| compound | system | method | remark | result |
|---|---|---|---|---|
| Mg impurity at the Σ9 (114)[1-10] symmetric tilt grain boundary in face-centered cubic Ir | substituting for Ir 0.9 Å from the boundary plane, one solute atom per 1.25 nm² | r2SCAN | this method missed its lab check | segregation energy relative to a substitutional site in bulk Ir (negative = favorable segregation) -0.50 eV |
| Ru at the coincidence interface of Ir(111) with N-terminated TiN(111) | one solute atom per 1.02 nm², matched at 16:13 surface cells, rotated by 13.9°, TiN strained by 0.8% and 0.8% | r2SCAN | not checked against measurements; an idealized interface, with no sites tried inside the TiN | min E_seg vs. substitutional solute in bulk Ir (E_seg < 0: segregation favored) -0.08 eV |